First-principles data

Task: estimate the PBEsol result for a two-dimensional structure of ZrSe3 (zirconium triselenide) (+1.2% equibiaxial in-plane strain).
Answer: computed band gap E_g 0.4 eV